a-Al₂O₃ slab with 7.2 surface OH per nm², reaction Mo(MeCp)(CO)2(NO) → Mo(MeCp)(CO)(NO)* + CO (Mo(MeCp)(CO)2(NO) = dicarbonyl(methylcyclopentadienyl)(nitrosyl)molybdenum) at a full inhibitor layer of acetylacetone (enol) (bound by Hacac + OH* → C5H7O2* + H2O; 3.6 per nm²), less one molecule per cell,, 1.11 nm² slab cell, gas phase at 10 Pa by transition-state theory on optB88-vdW//r2SCAN+rVV10 (remark: not checked against measurements; one patch of a glass that a learned potential made; the slab has a lower form; with estimated vibrations) → log10 of the net turnover frequency in s⁻¹ at 150 °C, neglecting competing reactions -17.7, log10 of the net turnover frequency in s⁻¹ at 250 °C, neglecting competing reactions -14.8, log10 of the net turnover frequency in s⁻¹ at 350 °C, neglecting competing reactions -12.9
amorphous Ta2O5 with 4.7 OH per nm², reaction [C4H9S]* + MoCl5 → Cl* + [C4H9S]MoCl4 at a full inhibitor layer of butanethiol (bound by BuSH + OH* → C4H9S* + H2O; 3.1 per nm²), less one molecule per cell,, 1.27 nm² cell, gas at 10 Pa by transition-state theory on HSE06-D3(BJ)//r2SCAN+rVV10 (remark: not checked against measurements; one patch of a glass that a learned potential made; the slab has a lower form; with estimated vibrations) → log10 of the net turnover frequency in s⁻¹ at 250 °C, neglecting competing reactions 4.1, log10 of the net turnover frequency in s⁻¹ at 400 °C, neglecting competing reactions 4.1, log10 of the net turnover frequency in s⁻¹ at 550 °C, neglecting competing reactions 4.0
amorphous Si₃N₄ with 4.3 NH₂ and 4.3 NH per 100 Å² of surface, reaction N-H* + MoO2(acac)2 → N-MoO2(acac)* + Hacac (MoO2(acac)2 = bis(acetylacetonato)dioxomolybdenum), 2.33 nm² slab cell, gas phase at 10 Pa by transition-state theory on rev-vdW-DF2//r2SCAN+rVV10 (remark: this method missed its lab check on sticking probabilities; a lower path may exist; its edge-sharing tetrahedra may be unusually reactive; one patch of a glass that a learned potential made; the slab has a lower form) → log10 of the net turnover frequency in s⁻¹ at 150 °C, neglecting competing reactions 1.2, log10 of the net turnover frequency in s⁻¹ at 250 °C, neglecting competing reactions 0.4, log10 of the net turnover frequency in s⁻¹ at 350 °C, neglecting competing reactions -0.2, log10 of the net turnover frequency in s⁻¹ at 450 °C, neglecting competing reactions -0.5
methylated amorphous SiO₂ with 2.8 Si-CH₃/nm² and 1.4 OH/nm² (model of SiOCH), reaction Co(CO)3(NO) → Co(CO)2(NO)* + CO, 1.45 nm² slab cell, gas phase at 10 Pa by transition-state theory on ωB97M-V//r2SCAN+rVV10 (remark: r2SCAN+rVV10 missed its lab check on sticking probabilities; its electronic state is in doubt; one patch of a glass that a learned potential made; the slab may have a lower form) → log10 of the net turnover frequency in s⁻¹ at 150 °C, neglecting competing reactions -9.3, log10 of the net turnover frequency in s⁻¹ at 250 °C, neglecting competing reactions -7.4, log10 of the net turnover frequency in s⁻¹ at 350 °C, neglecting competing reactions -6.1, log10 of the net turnover frequency in s⁻¹ at 450 °C, neglecting competing reactions -5.2
TiN(100) (clean surface), reaction [C6H3N3]H* + RuO4 → [C6H3N3]ORuO2(OH)* at a full inhibitor layer of benzotriazole (bound by benzotriazole → C6H4N3* + ½ H2; 5.0 per nm²), 1.78 nm² slab cell, gas phase at 10 Pa by transition-state theory on rev-vdW-DF2//r2SCAN+rVV10 (remark: not checked against measurements; from a constrained structure, not a true saddle; the adsorbed precursor is ionized, so this holds only at about one per cell; the true top may be higher; with estimated vibrations) → log10 of the net turnover frequency in s⁻¹ at 150 °C, neglecting competing reactions -1.6, log10 of the net turnover frequency in s⁻¹ at 250 °C, neglecting competing reactions -1.5, log10 of the net turnover frequency in s⁻¹ at 350 °C, neglecting competing reactions -3.0
clean Ru(0001) surface, reaction [C4H7O2]* + Ru(EtCp)2 → EtCp* + [C4H7O2]Ru(EtCp)* (Ru(EtCp)2 = bis(ethylcyclopentadienyl)ruthenium) at a full inhibitor layer of butanoic acid (bound by nPrCOOH → C4H7O2* + ½ H2; 6.3 per nm²), less one molecule per cell,, 1.57 nm² slab cell, gas phase at 10 Pa by transition-state theory on r2SCAN+rVV10 (remark: not checked against measurements; from a constrained structure, not a true saddle; the final products' energy is unknown; with estimated vibrations) → log10 of the net turnover frequency in s⁻¹ at 150 °C, neglecting competing reactions -80.4, log10 of the net turnover frequency in s⁻¹ at 250 °C, neglecting competing reactions -65.4, log10 of the net turnover frequency in s⁻¹ at 350 °C, neglecting competing reactions -55.1
clean Cu(111) surface, reaction Ru(EtCp)2 → C14H17Ru* + H* (by C-H scission; Ru(EtCp)2 = bis(ethylcyclopentadienyl)ruthenium) at a full inhibitor layer of benzenethiol (bound by PhSH → C6H5S* + ½ H2; 5.4 per nm²), less one molecule per cell,, 1.48 nm² slab cell, gas phase at 10 Pa by transition-state theory on optB88-vdW//r2SCAN+rVV10 (remark: not checked against measurements; an unconfirmed saddle; assumes that the H is carried off; the inhibitors move aside, over an unknown barrier; with estimated vibrations) → log10 of the net turnover frequency in s⁻¹ at 150 °C, neglecting competing reactions -24.9, log10 of the net turnover frequency in s⁻¹ at 250 °C, neglecting competing reactions -20.3, log10 of the net turnover frequency in s⁻¹ at 350 °C, neglecting competing reactions -17.1
a-HfO₂ slab with 6.7 surface OH per nm², reaction Hf(NMe2)4 → HfC8H24N4(H)* (in which the surface's O-H bond parts, with what it took from the surface in brackets; Hf(NMe2)4 = tetrakis(dimethylamido)hafnium) at a full inhibitor layer of benzenethiol (bound by PhSH + OH* → C6H5S* + H2O; 4.2 per nm²), 1.19 nm² slab cell, gas phase at 10 Pa by transition-state theory on r2SCAN+rVV10 (remark: not checked against measurements; a product has no bond to the surface, and might desorb; an unconfirmed saddle; one patch of a glass that a learned potential made; other bonds change too; the product can fall back, so it assumes a further step that takes 1 s; with estimated vibrations) → log10 of the net turnover frequency in s⁻¹ at 150 °C, neglecting competing reactions -25.2, log10 of the net turnover frequency in s⁻¹ at 250 °C, neglecting competing reactions -21.5, log10 of the net turnover frequency in s⁻¹ at 350 °C, neglecting competing reactions -20.8
clean W(110) surface, reaction [C5H7O2]* + Ta(NMe2)5 → NMe2* + [C5H7O2]Ta(NMe2)4* (Ta(NMe2)5 = pentakis(dimethylamido)tantalum) at a full inhibitor layer of acetylacetone (enol) (bound by Hacac → C5H7O2* + ½ H2; 2.7 per nm²), 1.48 nm² slab cell, gas phase at 10 Pa by transition-state theory on r2SCAN+rVV10 (remark: not checked against measurements; from a constrained structure, not a true saddle; the final products' energy is unknown; with estimated vibrations) → log10 of the net turnover frequency in s⁻¹ at 150 °C, neglecting competing reactions -62.1, log10 of the net turnover frequency in s⁻¹ at 250 °C, neglecting competing reactions -51.4, log10 of the net turnover frequency in s⁻¹ at 350 °C, neglecting competing reactions -44.2
bare Mo(110), reaction [O]* + Mo(CO)6 → [O]Mo(CO)5* + CO at a full inhibitor layer of butanoic acid (bound by nPrCOOH → C4H7O* + O* + ½ H2; 3.9 per nm²), less one molecule per cell,, 1.54 nm² cell, gas at 10 Pa by transition-state theory on optB88-vdW//r2SCAN+rVV10 (remark: not checked against measurements; from a constrained structure, not a true saddle; other bonds change too; with estimated vibrations) → log10 of the net turnover frequency in s⁻¹ at 150 °C, neglecting competing reactions -4.7, log10 of the net turnover frequency in s⁻¹ at 250 °C, neglecting competing reactions -4.5, log10 of the net turnover frequency in s⁻¹ at 350 °C, neglecting competing reactions -4.4
wurtzite CoO(0001) with 5.7 bridging OH per nm² (a model of native cobalt oxide), reaction O-H* + Ru(EtCp)2 → O-Ru(EtCp)* + EtCpH (Ru(EtCp)2 = bis(ethylcyclopentadienyl)ruthenium), 1.40 nm² slab cell, gas phase at 10 Pa by transition-state theory on optB88-vdW//r2SCAN+rVV10 (remark: r2SCAN+rVV10 missed its lab check on sticking probabilities; this method nearly closes the oxide's gap) → log10 of the net turnover frequency in s⁻¹ at 150 °C, neglecting competing reactions -7.5, log10 of the net turnover frequency in s⁻¹ at 250 °C, neglecting competing reactions -6.2, log10 of the net turnover frequency in s⁻¹ at 350 °C, neglecting competing reactions -5.4, log10 of the net turnover frequency in s⁻¹ at 450 °C, neglecting competing reactions -4.7
hydroxylated monoclinic ZrO2(-111), with 4.5 bridging OH per nm², reaction O-[C3H9Si]* + Zr(NMe2)4 → O-Zr(NMe2)3* + [C3H9Si]NMe2 (Zr(NMe2)4 = tetrakis(dimethylamido)zirconium) at a full inhibitor layer of (dimethylamino)trimethylsilane (bound by SiMe3(NMe2) + H* → SiC3H9* + C2H7N; 3.0 per nm²), less one molecule per cell,, 1.33 nm² cell, gas at 10 Pa by transition-state theory on rev-vdW-DF2//r2SCAN+rVV10 (remark: not checked against measurements; from a constrained structure, not a true saddle; the top may be a constrained point on the way into the layer; with estimated vibrations) → log10 of the net turnover frequency in s⁻¹ at 150 °C, neglecting competing reactions -15.0, log10 of the net turnover frequency in s⁻¹ at 250 °C, neglecting competing reactions -13.3, log10 of the net turnover frequency in s⁻¹ at 350 °C, neglecting competing reactions -12.2